Simulation summary

[r²SCAN+rVV10] bare Si(111) 2×2 surface with Si adatoms, reaction Si3H8(g) → Si2H5* + SiH3* (dissociative adsorption; Si2H5 goes to the Si adatom and SiH3 to the Si rest atom) at an adatom and the nearest rest atom (bare Si and bare Si), 1.54 nm² surface cell: length of the new Si-Si bond in the product (shorter of two) = 2.34 Å, length of the new Si-Si bond in the product (longer of two) = 2.36 Å